Crystal; Space group; Case; Method; Result
NbPd₂Al; P4/mmm; -; DFT-PBEsol; lowest optical phonon frequency at Γ (imaginary shown as negative) 116.8 cm-1
Ag₂ZnSiO₄; Pc; under biaxial strain of +1.6% in the (001) plane, other dimensions fixed; DFT (r2SCAN); effective mass of electrons 0.33 m_e